Simulation summary

formula; symmetry; case; functional; result
Pb15CdZr16O48; Imm2; -; HSE06; "calculated band gap with spin-orbit coupling 3.74 eV; density 7.81 g/cm³"
Magnéli phase V5O9; P-1; -; r2SCAN; "elongation of the equilibrium shape 1.28; flatness of the equilibrium shape 1.041; share of the equilibrium shape on its main form of face 25 %; mean surface energy of the equilibrium shape 1.10 J/m²; formation energy of a 5 nm particle -2.579 eV per atom; sphericity of the equilibrium shape 0.91"
tricalcium dinitride (Ca3N2); Ia-3; -; r2SCAN; volume 18.5 Å³ per atom
Ba2PtSn6; P-3m1; -; r2SCAN; bulk modulus 33 GPa
KHoSe2; R-3m; -; r2SCAN+rVV10; "shear modulus 28 GPa; Young's modulus 70 GPa"
Cu2ZnGeTeS3; Cm; W on Cu's site; r2SCAN, against HSE06's band edges; "defect's donor level, below the conduction-band bottom 0.41 eV; defect's acceptor level, above the valence-band top 0.93 eV; defect's deepest level, from the nearer band edge 0.42 eV; peak of the defect's emission 0.59 eV; defect's classical barrier to capture 0.73 eV"
HfSe2S; P2_1/m; -; r2SCAN+D4; volume 22.6 Å³ per atom
antiperovskite Ni3CdC; Pm-3m; -; r2SCAN; volume 11.2 Å³ per atom
Pd8RuSe15; R3; -; r2SCAN+rVV10; net magnetic moment 0.00 μB per atom
LaPt2Al3(11-21) slab; P6/mmm; -; r2SCAN; surface energy 1.42 J/m²
V4Ga2N; I4_1/amd; -; r2SCAN+rVV10; net magnetic moment 0.34 μB per atom
GaSn6Te8(0001) slab; R-3; -; r2SCAN+rVV10; work function 5.10 eV